- CrIr4 (I4/m): GGA-PBEsol formation energy -0.1 eV per atom
- Ni4Al (I4/m): DFT-LDA calculated band gap 0.0 eV
- InGeBi (Cm): PET-OMat-S (machine-learned potential) lowest optical phonon at the zone centre (negative if imaginary) 20.41 cm⁻¹
- Sc2PtCu2 (I4/mmm), uniaxially strained by -2.4% along [110]: optB88-vdW density of states within about 0.2 eV of the Fermi level 0.413 states/eV per atom
- Sc2PdRh (P4/mmm): PET-OMat-S (machine-learned potential) formation energy -0.9 eV per atom
- C2I4O2Pt2 (C2/c), at a pressure of 4 GPa: r2SCAN+D3(BJ) volume 23 Å³ per atom
- Ga2TeSe2 (P1): GGA-PBEsol mean electron effective mass 0.13 electron masses
- Ca2Ir4InGe3 (P-4m2), uniaxially strained by -1.2% along [001]: HSE calculated band gap 0.0 eV
- BaCdSn2O6 (R32): GGA-PBEsol volume 13 Å³ per atom
- MgV2O5 (Cmcm), at a pressure of 3 GPa: r²SCAN mean electron effective mass 2.61 electron masses
- Ru2B3 (P63/mmc): GGA-PBEsol density of states within about 0.2 eV of the Fermi level 0.200 states/eV per atom
- Sc2FeIr2CoAl2 (P-4m2): HSE net magnetic moment 0.2 μB per atom